DFT results

F-terminated m-HfO₂(1̄11) (18.3 F nm⁻²), surface Hf atom (bonded to 4 F and O, and to O and C of the adsorbate; 0.2 Å below the adsorbate-free surface's top heavy atom) beside intact adsorbed AlMe2(OiPr), 0.76 nm⁻² coverage
functional: r2SCAN ΔSCF on r2SCAN+rVV10 geometries
remark: its lab check passed, but had no case like this; the surface is metastable, as it has a lower form; a bond of the surface opens; less sure, as electrons probably drifted into a level that the hole pulls down; less sure for a transition metal in a compound
Hf 4f7/2 CLS relative to the substrate component: 1.19 eV
screening component of the substrate-referenced hafnium 4f7/2 binding-energy shift: 0.54 eV